GGA-PBEsol gives Zr4Nb2Fe3Zn3 (space group C2/m) (remark: doubtful: the cell and its end members may not have kept one structure) a ΔH_mix relative to Nb2FeZn (P4/mmm) and Zr2FeZn (P4/mmm) of 20.45 meV atom⁻¹.